Calculated properties

1. F/NH-terminated β-Si3N4(0001) (6.0 F/nm², 6.0 NH/nm²), etch step (*N)SiF3 + HCl(g) → *NH + SiClF3(g) (HCl breaking the last Si-N back bond; once the site has reacted with 2 HF), 1.50 nm² supercell: r2SCAN+rVV10 Δμ⊥ per cell (outward positive, post-step minus pre-step surface, any gas product gone) 0.26 e Å
2. single H atom on free-standing 1L h-BN with a 5-7-7-5 Stone–Wales defect, the relaxed defect's two sides differ, and one is called the upper, at its deepest site: r2SCAN+rVV10 (remark: bonds of the sheet break open; new bonds form within the sheet; the atom heals the defect) computed occupied–unoccupied gap at the Brillouin-zone centre (72-atom periodic sheet) 1.14 eV
3. gaseous GaH2(hmds)⁻, doublet, anion of: (bis(trimethylsilyl)amido)dihydridogallium: ωB97X-D3(BJ) zero-point energy 6.583 eV
4. reactant complex of the gas-phase oxidative addition Ir(EtCp)(CO) + CH3CH2I → Ir(C2H5)(EtCp)I(CO), triplet state: ωB97M-V//ωB97X-D3(BJ) (remark: not checked against measurements; strong spin-orbit coupling is left out) enthalpy minus the summed enthalpies of the isolated reactants, all at 298 K -16.3 kJ mol⁻¹